monoclinic ordered WS0.25Se1.5Te0.25 in Cm, monoclinic, biaxial ε∥ = -0.75%, (100) plane / optB88-vdW / theoretical band gap 0.89 eV
spinel CdIn2O4 in Fd-3m, cubic / PBE / theoretical band gap 0.92 eV
orthorhombic ordered Sn0.25Ge0.25Si0.5O2 in Cmm2, orthorhombic, [100] axis strained uniaxially by +3.6% / rSCAN / theoretical band gap 2.93 eV
monoclinic ordered Sc0.125Ga0.5Al0.375N in Pm, monoclinic / HSEsol / theoretical band gap 3.96 eV
trigonal Sn2GeSe3 in P-3m1, trigonal / HSE06 (remark: doubtful: the step to a band edge, which was taken from another method's bands, may not hold here) / theoretical band gap 0.00 eV
monoclinic ZrVC2 in C2/m, monoclinic, [100] axis strained uniaxially by +1.6% / r2SCAN / theoretical band gap 0.00 eV
hexagonal Rh5B4 in P6_3/mmc, hexagonal, at 15 GPa / PBEsol / theoretical band gap 0.00 eV
trigonal ordered AlP0.5As0.5 in P3m1, trigonal / GLLB-SC / theoretical band gap 2.83 eV
monoclinic ordered Mg0.375Zn0.25Cd0.375Te in Pm, monoclinic / HSE06@PBE / theoretical band gap 1.90 eV
Ge2Y2Te5 in P-3m1, -0.5% uniaxial strain along [1-100] / GLLB-SC / theoretical band gap 1.52 eV
trigonal Hf3Nb3C4 in P3m1, trigonal / PBEsol / theoretical band gap 0.00 eV
β-Ge3N4 / LAK / theoretical band gap 2.77 eV